Task: estimate the PBEsol ΔSCF on r2SCAN+rVV10 geometries result for a surface Ga atom (bonded to 3 N, and to O of the adsorbate; level with the adsorbate-free surface's top heavy atom; Ga-N 1.87 to 1.95 Å, Ga-adsorbate O 2.16 Å) beside intact adsorbed CO2 on clean GaN(10-10) (coverage 1.01 per nm²) (remark: its lab check passed, but had no case like this).
Answer: ΔE_B(Ga 2p3/2) relative to the substrate line 0.51 eV